{"compound": "AlN (P63mc) with Sn on 1.39% of the Al sites (6.7×10²⁰ cm⁻³)", "system": "periodic array of neutral dopants, at the undoped r2SCAN lattice, no spin-orbit coupling", "method": "LAK on r²SCAN geometries", "remark": "not checked against measurements", "mean energy of the majority-spin Sn p level in the conduction band (above the valence band edge) [eV]": 5.72, "bottom of the majority-spin Sn p level in the conduction band (above the valence band edge) [eV]": 5.58, "top of the majority-spin Sn p level in the conduction band (above the valence band edge) [eV]": 5.78, "filling of the majority-spin Sn p level in the conduction band [%]": 0.0, "share on Sn of the majority-spin Sn p level in the conduction band [%]": 36}